Calculations on chlorine replacing oxygen (ClO) in calcium magnesium pyrophosphate (P-1, no. 2) (2i site, fractional coordinates 0.37, 0.1, 0.66, growth regime where this defect forms most readily) with r²SCAN with HSE06 band edges yield a formation energy with Fermi level at valence band top (charge +1) of -1.81 eV, a formation energy with Fermi level at valence band top (charge 0) of 3.35 eV and a formation energy with Fermi level at valence band top (charge -1) of 7.18 eV.

Calculations on interstitial H in ZnInPS (R3m) (in the growth that favours it most) with r²SCAN with HSE06 band edges yield a formation energy with Fermi level at valence band top (charge +1) of 0.85 eV and a formation energy with Fermi level at valence band top (charge -1) of 3.03 eV.

Calculations on antimony replacing bismuth (SbBi) in half-Heusler BiPdDy (under the most favorable growth conditions for the defect) with r²SCAN with HSE06 band edges yield a formation energy with Fermi level at valence band top (charge 0) of 0.02 eV.

Calculations on interstitial In in In2Se3 (Cc) (in the growth that favours it most) with r²SCAN+rVV10 with HSE06 band edges yield a formation energy with Fermi level at valence band top (charge +3) of -1.41 eV, a formation energy with Fermi level at valence band top (charge +1) of 0.67 eV and a formation energy with Fermi level at valence band top (charge 0) of 2.13 eV.

Calculations on Si on As's site in CaGa2As2 (R-3m) (in the growth that favours it most) with r²SCAN with HSE06 band edges yield a formation energy with Fermi level at valence band top (charge 0) of 0.07 eV and a formation energy with Fermi level at valence band top (charge -1) of 0.07 eV.

With r²SCAN with HSE06 band edges, we obtain for silicon replacing boron (SiB) in triclinic magnesium pyroborate (2i site, fractional coordinates 0.2, 0.68, 0.36, growth regime where this defect forms most readily) a formation energy with Fermi level at valence band top (charge +1) of -2.34 eV, a formation energy with Fermi level at valence band top (charge 0) of 2.60 eV and a formation energy with Fermi level at valence band top (charge -1) of 6.61 eV.

With r²SCAN with HSE06 band edges, we obtain for interstitial H in ScVO2(SeO3)2 (P21/c) (in the growth that favours it most) a formation energy with Fermi level at valence band top (charge +1) of -1.52 eV, a formation energy with Fermi level at valence band top (charge 0) of 0.52 eV and a formation energy with Fermi level at valence band top (charge -1) of 5.14 eV.

With r²SCAN+rVV10 with HSE06 band edges, we obtain for the bromine vacancy (VBr) in zinc bromide (I41/acd, no. 142) (32g site at (0.01, -0.0, 0.88), under growth conditions most favorable to the defect) a formation energy with Fermi level at valence band top (charge +1) of -1.18 eV, a formation energy with Fermi level at valence band top (charge 0) of 1.84 eV and a formation energy with Fermi level at valence band top (charge -1) of 4.30 eV.

With r²SCAN with HSE06 band edges, we obtain for an indium antisite on the aluminum site (InAl) in ordered In0.25Al0.75N (Cm, no. 8) (Wyckoff position 2a at (0.75, 0, 0.09), chemical potentials set by the host's decomposition phases) a formation energy with Fermi level at valence band top (charge 0) of -0.01 eV.

With r²SCAN with HSE06 band edges, we obtain for magnesium replacing yttrium (MgY) in Y4GeO8 (Pnma, no. 62) (defect on 8d at 0.1, 0.01, 0.53, under the growth conditions where it forms most easily) a formation energy with Fermi level at valence band top (charge +2) of -0.35 eV, a formation energy with Fermi level at valence band top (charge +1) of 0.49 eV, a formation energy with Fermi level at valence band top (charge 0) of 2.00 eV and a formation energy with Fermi level at valence band top (charge -1) of 3.06 eV.

With r²SCAN with HSE06 band edges, we obtain for magnesium replacing gallium (MgGa) in ordered Ga0.5Al0.5P (R3m, no. 160) (under the most favorable growth conditions for the defect) a formation energy with Fermi level at valence band top (charge 0) of 1.68 eV and a formation energy with Fermi level at valence band top (charge -1) of 1.74 eV.

Calculations on F on Te's site in ZrOTe (P4/nmm) (in the growth that favours it most) with r²SCAN+rVV10 with HSE06 band edges (remark: further charges may be stable) yield a formation energy with Fermi level at valence band top (charge +1) of 0.04 eV and a formation energy with Fermi level at valence band top (charge 0) of 1.29 eV.